Computed values

Crystal	Space group	Method	Result
lithium beryllium carbide Li2BeC3	Pmma	r2SCAN	crystal density 2.10 g/cm^3; ΔE vs. competing phases 186 meV per atom; cohesive energy 4.91 eV atom⁻¹; DOS at E_F 0.28 per eV per atom
zinc tantalum nitride ZnTa2N4	Ima2	r2SCAN	crystal density 9.58 g/cm^3; ΔE vs. competing phases 24 meV per atom; cohesive energy 6.22 eV atom⁻¹
RaFe2O3(OH)2·9H2O	P-1	r2SCAN+U+rVV10	crystal density 2.95 g/cm^3; ΔE vs. competing phases 37 meV per atom
iridium vanadium oxide IrV2O7	C2/c	r2SCAN+rVV10	crystal density 6.64 g/cm^3; ΔE vs. competing phases 17 meV per atom; cohesive energy 5.77 eV atom⁻¹; DOS at E_F 0.20 per eV per atom